Calculated properties

According to HSE06 on r²SCAN geometries, an O atom (bonded to 3 In and 1 Ga; 2.58 Å from the defect) (the higher in coupling of 2 such) at an O vacancy holding one H (charge +1; as H on metal; the missing O was bonded to 2 In and 2 Ga; nearest metals Ga at 2.1 Å, In at 2.2 Å, In at 2.2 Å, Ga at 2.4 Å and In at 3.5 Å) in amorphous In-Ga-Zn oxide (In:Ga:Zn = 3:2:1) (remark: such values missed their lab check; a learned potential made the glass) has a nuclear quadrupole coupling constant C_Q of ¹⁷O of 3.02 MHz. According to HSE06 on r²SCAN geometries, an O atom (bonded to 2 In and 1 Zn; 2.77 Å from the defect) at an O vacancy holding one H (charge +1; as H on metal; the missing O was bonded to 2 In and 1 Ga; nearest metals In at 2.1 Å, In at 2.4 Å, Zn at 2.6 Å, Ga at 2.7 Å and Zn at 3.1 Å) in In-Ga-Zn oxide (amorphous, 2:1:1 metal atomic ratio) (remark: such values missed their lab check; a learned potential made the glass) has a nuclear quadrupole coupling constant C_Q of ¹⁷O of 4.95 MHz. According to r2SCAN, an O atom (bonded to 2 Ga and 1 Zn; 3.58 Å from the defect) at an O vacancy holding two H (charge +2; as one H on metal and a hydroxyl; the missing O was bonded to 2 Ga and 1 Zn; nearest metals Ga at 1.7 Å, Ga at 1.9 Å, In at 4.0 Å, Ga at 4.0 Å and Zn at 4.2 Å) in low-density amorphous structure of InGaZnO₄ at 5.24 grams per cubic centimetre (remark: such values missed their lab check; a learned potential made the glass) has a nuclear quadrupole coupling constant C_Q of ¹⁷O of 4.93 MHz and a quadrupolar asymmetry parameter η_Q of 0.52. According to LAK on r²SCAN geometries, an O atom (bonded to 3 In and 1 Zn; 2.94 Å from the defect) at interstitial H (charge -1; as a hydroxyl; nearest metals Zn at 2.4 Å, Zn at 2.5 Å, In at 2.7 Å, Zn at 2.9 Å and Zn at 3.3 Å) in In-Ga-Zn oxide (amorphous, 5:1:6 metal atomic ratio) (remark: such values missed their lab check; a learned potential made the glass; it may ionize in a larger cell; metals trap two of the electrons, and in HSE06 such forms are almost never as stable as charge +1) has a nuclear quadrupole coupling constant C_Q of ¹⁷O of -2.17 MHz. At the r2SCAN level, an O atom (bonded to 1 In and 2 Zn; to 1 In, 1 Ga and 2 Zn without the defect; 1.54 Å from the defect) at interstitial H (charge -1; as a hydroxyl; nearest metals Zn at 2.3 Å, Ga at 2.3 Å, Zn at 2.6 Å, Zn at 2.7 Å and In at 2.7 Å) in amorphous In-Ga-Zn oxide (In:Ga:Zn = 4:2:3) (remark: such values missed their lab check; a learned potential made the glass; metals trap two of the electrons, and in HSE06 such forms are almost never as stable as charge +1) shows a nuclear quadrupole coupling constant C_Q of ¹⁷O of 3.77 MHz and a quadrupolar asymmetry parameter η_Q of 0.09. At the LAK on r²SCAN geometries level, an O atom (bonded to 2 Ga and 1 Zn; 3.75 Å from the defect) at interstitial H (charge -1; as a hydroxyl; nearest metals Zn at 2.6 Å, In at 2.6 Å, In at 2.7 Å, Ga at 3.0 Å and Ga at 3.1 Å) in In-Ga-Zn oxide (amorphous, 1:3:2 metal atomic ratio) (remark: such values missed their lab check; a learned potential made the glass; metals trap two of the electrons, and in HSE06 such forms are almost never as stable as charge +1) shows a nuclear quadrupole coupling constant C_Q of ¹⁷O of -3.11 MHz. At the r2SCAN level, an O atom (bonded to 3 Ga at 1.82 to 1.97 Å) in Ga₂O₃ in the amorphous state (defect-free, melt-quenched sample 2) (remark: such values missed their lab check; a learned potential made the glass) shows a nuclear quadrupole coupling constant C_Q of ¹⁷O of 6.26 MHz and a quadrupolar asymmetry parameter η_Q of 0.23. At the LAK on r²SCAN geometries level, an O atom (bonded to 2 In and 2 Zn at 2.03 to 2.25 Å) in In-Ga-Zn oxide (amorphous, 2:1:2 metal atomic ratio) (defect-free, melt-quenched sample 4) (remark: such values missed their lab check; a learned potential made the glass; the sign means little, as η is near 1) shows a nuclear quadrupole coupling constant C_Q of ¹⁷O of 2.95 MHz. At the r²SCAN with semicore states level, an O atom (bonded to 4 Zn at 1.95 to 2.03 Å) in amorphous In-Zn-O with In:Zn = 1:2 (defect-free, melt-quenched sample 2) (remark: such values missed their lab check; a learned potential made the glass) shows a nuclear quadrupole coupling constant C_Q of ¹⁷O of 2.37 MHz. According to LAK on r²SCAN geometries, an O atom (bonded to 2 In and 2 Zn at 1.96 to 2.24 Å) in amorphous In-Ga-Zn oxide (In:Ga:Zn = 2:2:1) (defect-free, quenched sample 8) (remark: such values missed their lab check; a learned potential made the glass) has a nuclear quadrupole coupling constant C_Q of ¹⁷O of 2.66 MHz. According to r2SCAN, an O atom (bonded to 3 In and 1 Zn; 3.63 Å from the defect) at interstitial H (charge +1; as a hydroxyl; nearest metals Zn at 2.3 Å, Zn at 2.5 Å, In at 2.7 Å, Zn at 2.7 Å and In at 2.9 Å) in amorphous In-Zn-O with In:Zn = 1:1 (remark: such values missed their lab check; a learned potential made the glass; includes a lasting rearrangement of the glass) has a nuclear quadrupole coupling constant C_Q of ¹⁷O of 2.52 MHz and a quadrupolar asymmetry parameter η_Q of 0.72. According to r2SCAN, an O atom (bonded to 3 In and 1 Ga; 2.98 Å from the defect) at an O vacancy holding one H (charge +1; as H on metal; the missing O was bonded to 1 In and 2 Ga; nearest metals Ga at 1.7 Å, In at 2.2 Å, Ga at 2.4 Å, Ga at 2.7 Å and Ga at 3.5 Å) in amorphous In-Ga-O with In:Ga = 3:1 (remark: such values missed their lab check; a learned potential made the glass) has a nuclear quadrupole coupling constant C_Q of ¹⁷O of 3.23 MHz and a quadrupolar asymmetry parameter η_Q of 0.25. According to HSE06 on r²SCAN geometries, an O atom (bonded to 2 In, 1 Ga and 1 Zn; 3.45 Å from the defect) at an O vacancy (charge 0; the missing O was bonded to 2 In and 2 Zn; nearest metals Zn at 1.7 Å, In at 1.8 Å, In at 2.5 Å, Zn at 2.6 Å and Zn at 3.5 Å) in In-Ga-Zn oxide (amorphous, 1:1:2 metal atomic ratio) (remark: such values missed their lab check; a learned potential made the glass) has a nuclear quadrupole coupling constant C_Q of ¹⁷O of -2.15 MHz. According to r2SCAN, an O atom (bonded to 1 In and 3 Zn at 1.93 to 2.16 Å) in In-Ga-Zn oxide (amorphous, 5:1:3 metal atomic ratio) (defect-free, melt-quenched sample 4) (remark: such values missed their lab check; a learned potential made the glass) has a nuclear quadrupole coupling constant C_Q of ¹⁷O of -2.32 MHz and a quadrupolar asymmetry parameter η_Q of 0.79. According to HSE06 on r²SCAN geometries, an O atom (bonded to 3 In and 1 Zn; to 2 In and 2 Zn without the defect; 3.39 Å from the defect) at an O vacancy (charge +2; the missing O was bonded to 1 In, 1 Ga and 2 Zn; nearest metals Zn at 1.8 Å, In at 2.1 Å, Zn at 2.5 Å, Ga at 2.7 Å and Zn at 3.1 Å) in amorphous In-Ga-Zn oxide (In:Ga:Zn = 2:1:3) (remark: such values missed their lab check; a learned potential made the glass; includes a lasting rearrangement of the glass) has a nuclear quadrupole coupling constant C_Q of ¹⁷O of -2.51 MHz. According to r2SCAN, an O atom (bonded to 2 In and 1 Ga; 2.76 Å from the defect) at interstitial H (charge +1; as a hydroxyl; nearest metals Zn at 2.5 Å, In at 2.5 Å, Zn at 2.7 Å, In at 2.8 Å and Ga at 3.5 Å) in In-Ga-Zn oxide (amorphous, 3:1:2 metal atomic ratio) (remark: such values missed their lab check; a learned potential made the glass; includes a lasting rearrangement of the glass) has a nuclear quadrupole coupling constant C_Q of ¹⁷O of 4.98 MHz and a quadrupolar asymmetry parameter η_Q of 0.31. At the HSE06 on r²SCAN geometries level, an O atom (bonded to 3 In and 1 Ga; 3.02 Å from the defect) at interstitial H (charge -1; as H on metal; nearest metals In at 1.9 Å, In at 2.0 Å, In at 2.4 Å, Ga at 2.7 Å and Ga at 3.2 Å) in amorphous In-Ga oxide (In:Ga = 2:1) (remark: such values missed their lab check; a learned potential made the glass; usually not the lowest form at this charge) shows a nuclear quadrupole coupling constant C_Q of ¹⁷O of 2.66 MHz. According to r2SCAN, an O atom (bonded to 2 In and 1 Ga at 1.85 to 2.16 Å) in amorphous In-Ga-O with In:Ga = 1:1 (defect-free, melt-quenched sample 3) (remark: such values missed their lab check; a learned potential made the glass) has a nuclear quadrupole coupling constant C_Q of ¹⁷O of 3.93 MHz and a quadrupolar asymmetry parameter η_Q of 0.74.